DFT results

reaction RhCp(CO)2(g) + 5 (CH3)2NNH2(g) → Rh(s) + 5 CH3NCH2(g) + 5 HCN(g) + 2 CO(g) + 15/2 H2(g) by optB88-vdW//rev-vdW-DF2 (remark: this method missed its lab check, putting depositions too far uphill) => ZPE-uncorrected reaction energy (electronic energies only) 9.13 eV, reaction free energy ΔG(T = 200 °C, p_i = 1 bar for each gas) -2.59 eV, reaction free energy ΔG(T = 300 °C, p_i = 1 bar for each gas) -4.55 eV, reaction free energy ΔG(T = 400 °C, p_i = 1 bar for each gas) -6.52 eV
SiCl4 on Ge(111) whose top Ge atoms each carry one Cl, coverage 0.80 per nm², intact by HSE06-D3//r2SCAN+rVV10 (remark: not checked against measurements) => binding energy to the surface (negative if bound) -0.36 eV
amorphous InGaZnO4 with 6.9 OH/nm², reaction OH* + BuSH → SBu* + H2O (BuSH = butanethiol), 1.16 nm² cell by optB88-vdW//r2SCAN+rVV10 (remark: r2SCAN+rVV10 missed its lab check on barriers; one patch of a glass that a learned potential made; the slab has a lower form) => transition-state energy relative to the adsorbed state 0.35 eV, energy of the transition state with respect to the separated reactants -0.69 eV
NO adsorbed on the Al-terminated (110) surface of γ-TiAl by rev-vdW-DF2 => ΔZPVE on adsorption 0.05 eV, q_Bader(ads) -2.10 e, Δφ on adsorption at 1.37 nm² per adsorbate -0.03 eV, top harmonic vibrational frequency of the adsorbed species 801 cm⁻¹
an isolated pair of neutral Se and Ba atoms, lowest electronic state found, relative to the separate atoms by scalar-relativistic Hartree-Fock (remark: not checked against measurements) => interaction energy at a separation of 0.3 Å 11002.2 eV, interaction energy at a separation of 0.35 Å 7497.0 eV, interaction energy at a separation of 0.4 Å 5166.4 eV, interaction energy at a separation of 0.45 Å 3655.0 eV, interaction energy at a separation of 0.5 Å 2679.0 eV, interaction energy at a separation of 0.6 Å 1544.5 eV
Ru in P6_3/mmc, hexagonal, ledge along [0001] on the (10-10)-oriented surface, unreconstructed, one layer high by r2SCAN+rVV10 on rescaled PBEsol geometries (remark: not checked against measurements; run without spin, though a magnetic state lies lower; fitted to a few narrow terraces) => step-step repulsion strength A (energy per length A/w² at step spacing w) 296 meV Å
W-substitutional Zr in freestanding ML 2H-WTe2 by DFT-HSE06 (remark: a lower bound, as the guest's own compounds aren't counted; not checked against measurements) => E^f[D^0] at the W-rich limit, with hcp Zr as the Zr reservoir -1.61 eV, E^f[D^0] at the Te-rich limit, with hcp Zr as the Zr reservoir -2.00 eV
gaseous IrF6, name: iridium hexafluoride by ωB97M-V//ωB97X-D3(BJ) (remark: not checked against measurements; far from the other functionals; includes a large, rough spin-orbit shift) => vertical electron affinity 5.74 eV, anion VDE 6.36 eV
Mg2Ga in P-62c, r2SCAN structure by r2SCAN + SOC + Boltzmann transport with a constant mean free path (remark: the same calculation in r2SCAN missed its lab check) => apparent carrier concentration from the magnitude of the mean Hall coefficient at 295 K 7.79 ×10²² cm⁻³, ratio of Hall mobility to mean free path (in nm) at 295 K 0.389 cm²/Vs
h-BN in P63/mmc, interstitial Mo, in the growth that favours it most, with chemical potentials relative to the elements of 0 eV for Mo by r2SCAN+rVV10 with HSE06 band edges (remark: a lower state may be missing; not checked against measurements) => formation energy at the VBM for charge state +1 2.30 eV, formation energy at the VBM for charge state 0 5.01 eV, formation energy at the VBM for charge state -1 10.51 eV, formation energy at the VBM for charge state -2 15.78 eV, defect formation energy E^f for a mid-gap Fermi level 5.01 eV
amorphous SiO2 with 4.1 OH/nm², reaction O-H* + RuCpEt(CO)2 → O-RuEt(CO)2* + CpH (RuCpEt(CO)2 = dicarbonyl(cyclopentadienyl)(ethyl)ruthenium), 1.45 nm² cell, gas at 10 Pa by transition-state theory on optB88-vdW//r2SCAN+rVV10 (remark: r2SCAN+rVV10 missed its lab check on sticking probabilities; one patch of a glass that a learned potential made; the adsorbed and transition states count from slightly different forms of the surface; the reference surface relaxed to a lower form; the slab has a lower form; with estimated vibrations) => log10(net TOF / s⁻¹) at 150 °C, without competing reactions -6.9, log10(net TOF / s⁻¹) at 250 °C, without competing reactions -5.2, log10(net TOF / s⁻¹) at 350 °C, without competing reactions -4.2, log10(net TOF / s⁻¹) at 450 °C, without competing reactions -3.4
wurtzite AlN with Nd on 16.7% of the cation sites, stress-free, one quasi-random Al40Nd8N48 cell, lowest unconstrained path found for polarization reversal in 48 formula units by HSE06 on r2SCAN+rVV10 geometries (remark: not checked against measurements; the saddle is unconfirmed) => activation barrier for ferroelectric switching 56.7 meV per formula unit
a free-standing (110) film of 7 cation layers cut from zinc blende (F-43m) AlN, indexed on a 4.4 × 4.4 × 4.4 Å cell, bare by r2SCAN+rVV10 (remark: this method missed its lab check) => relative change in interlayer spacing from the bulk value for cation layers 1 and 2 (layer 1 at the surface, mean of the two faces) -15.5 %, relative change in interlayer spacing from the bulk value for cation layers 2 and 3 (layer 1 at the surface, mean of the two faces) 3.8 %, relative change in interlayer spacing from the bulk value for cation layers 3 and 4 (layer 1 at the surface, mean of the two faces) -0.7 %
mercury–bismuth neutral-atom pair in isolation, lowest electronic state found, spin-unrestricted by scalar-relativistic LDA (remark: unlike r2SCAN's) => N_α − N_β at R = 2.4 Å 1
gas-phase reaction SiF3(NEtMe) → SiHF3 + MeN=CHMe by transition-state theory on PBE0-D3(BJ) (remark: not checked against measurements) => log10[k∞(200 °C)/s⁻¹] -18.7, log10[k∞(300 °C)/s⁻¹] -13.1, log10[k∞(400 °C)/s⁻¹] -9.2
zinc-blende GaAs in F-43m, cubic, Nb(Ga), neutral, 2 unpaired electrons, 1e20 defects/cm³ by HSE06 (partly with r2SCAN force constants) + T-matrix and Boltzmann transport (remark: the same calculation in r2SCAN missed its lab check; leaves out scattering by the defect's spin or reorientation; from a small supercell, whose images affect the defect strongly) => reduction in lattice thermal conductivity at 300 K 29 %, 300 K thermal resistivity rise due to defects 9.1 m K/kW
amorphous Al2O3 with 7.2 OH/nm², reaction SiMe2(NMe2)2 → SiMe2(NMe2)* + NMe2* (SiMe2(NMe2)2 = bis(dimethylamino)dimethylsilane), 1.11 nm² cell, gas at 10 Pa by transition-state theory on HSE06-D3(BJ)//r2SCAN+rVV10 (remark: r2SCAN+rVV10 missed its lab check on sticking probabilities; one patch of a glass that a learned potential made; other bonds change too; the saddle covers only part of the step; the slab has a lower form; with estimated vibrations) => lg(k/s⁻¹) for the reaction starting from the adsorbed state, 250 °C -4.6
a Ge dangling bond (backed by three Ge) near the interface of nitrided GeO2 on Ge(001), 0.9 Å into the Ge from interface 2, total charge 0, reaction: Ge• + H2 → Ge-H + H by HISS (remark: one path at one site in one model; the released atom ends up bonded, not free; not checked against measurements) => activation barrier in the forward direction 1.58 eV, reverse barrier 0.76 eV, reaction energy 0.81 eV
the gas-phase reaction Ru(C2H5)Cp(CO)2 + Si(OH)4 → Ru(OSi(OH)3)(C2H5)(CO)2 + CpH, second reactant: a molecular model of a silanol, in a model with no Si-H; surface modeled: silica by ωB97X-D3(BJ) => d(H–C) of the new bond in the second product 1.11 Å, H–C Mayer bond order in the second product (new bond) 0.92
reaction Ni(Me-amd)* + H* → Ni* + HMe-amd* on Si-terminated NiSi2(111), HMe-amd: N,N'-dimethylacetamidine, Me-amd: N,N'-dimethylacetamidinate by rev-vdW-DF2 (remark: this method puts whole depositions too far uphill) => surface reaction energy ΔE, each adsorbate in its own cell 0.75 eV
anatase TiO2:Sc,H (1 Sc replacing Ti, 1 interstitial H, 8-formula-unit cell), lowest arrangement found, stress-free, space group Cm, the ideal anatase cell's axes a ≤ b by DFT-PBEsol (remark: not checked against measurements) => lattice parameter a 3.790 Å, b-axis length 3.801 Å, lattice constant c 9.681 Å, V_f.u. 34.87 Å^3, max(abs(α − 90°), abs(β − 90°), abs(γ − 90°)) 0.2 deg
a-WO3 with 4.1 OH/nm² (W native oxide model), reaction O-H* + Hf(OiPr)4 → O-Hf(OiPr)3* + iPrOH (Hf(OiPr)4 = tetraisopropoxohafnium), 1.46 nm² cell by rev-vdW-DF2//r2SCAN+rVV10 (remark: not checked against measurements; one patch of a glass that a learned potential made; other bonds change too) => ΔE_r for forming the adsorbed products from the non-interacting reactants -2.50 eV, ΔE_rxn (separated reactants → separated products) -1.38 eV, gaseous product desorption energy 1.11 eV
Zn-doped Cu(111)/bilayer graphene coincidence interface, one solute atom per 0.66 nm², matched at 12:13 surface cells, rotated by 16.1°, graphene strained by -1.5% and -1.5% by r2SCAN+rVV10 (remark: the same calculation in r2SCAN missed its lab check; an idealized interface, with no sites tried inside the graphene) => Rice-Wang strengthening potency per solute atom for solute remaining on graphene after fracture (negative for an embrittler) 2.01 eV, change in the work of separation per area (solute on the graphene fracture surface) 0.49 J/m²
bare RuAl(110), Si atom (in SiH; bonded to H, and to 2 Ru of the surface) of reacted SiH3Cl (split into SiH (on Ru), 2 × H (on Ru) and Cl (on Al and Ru)), coverage 1.00 per nm² by r2SCAN ΔSCF on r2SCAN+rVV10 geometries (remark: its lab check passed, but had no case like this; other products may be lower) => binding energy of the Si 2p3/2 photoemission line (zero at the Fermi level, calibrated using one measured line) 99.16 eV